First-principles data

When Zr2Ir3Si in R-3m is calculated with r2SCAN, the product of resistivity and electron mean free path along the least favourable axis is 16.4 ×10⁻¹⁶ Ω m².
We ran r2SCAN on AuPt2 in P-3m1, #164 and found that its volume-specific absorption cross-section σ_abs/V of a small sphere in H₂O (400–700 nm) is 16 μm²/μm³ and its volume-specific absorption cross-section σ_abs/V of a small sphere in H₂O (700–1350 nm) is 2.8 μm²/μm³.
We ran r2SCAN on ULi4O5 in I4/m, #87 and found that its hole effective mass m_h* in the (001) plane is 6.2 m_0 and its effective hole mass along the crystallographic c axis is 3.9 m_0.
We ran r2SCAN on PdSi4P4 in P1 and found that its 45 component of the elastic stiffness tensor in Voigt notation is 2.2 GPa, its 46 component of the elastic stiffness tensor in Voigt notation is -1.0 GPa and its 56 component of the elastic stiffness tensor in Voigt notation is -1.5 GPa.
When CaY2S4 in Pnma is calculated with r2SCAN, the calcium electric field gradient (V_zz) is -0.74 ×10²¹ V/m², the EFG asymmetry parameter η at the Ca site is 0.87, the magnitude of C_Q(Ca) is 0.727 MHz and the Ca NQR frequency ν_NQR (highest line) is 0.143 MHz.
When KCuThS3 in Cmcm is calculated with r2SCAN shifted to the HSE06 gap, the direct absorption edge (α = 1 μm⁻¹) is 3.39 eV, the calculated optical absorption onset relative to E_g is 0.40 eV, the direct absorption edge (α = 10 μm⁻¹) is 3.87 eV, the direct optical absorption coefficient α at λ = 589 nm is 0.00 per μm and the ideal solar cell efficiency for a 0.5 μm thick absorber with direct absorption only is 1.9 %.
When Mn5NbP6O24 in P1, #1 is calculated with r2SCAN+U, the average Bader volume of Mn is 9.5 Å^3, the average Bader volume of Nb is 8.9 Å^3, the average Bader volume of P is 2.8 Å^3 and the average Bader volume of O is 15.5 Å^3.
When SnInTi4 in C2/m, #12 is calculated with r2SCAN, the average Bader volume of Ti is 14.7 Å^3, the average Bader volume of In is 24.8 Å^3 and the average Bader volume of Sn is 26.2 Å^3.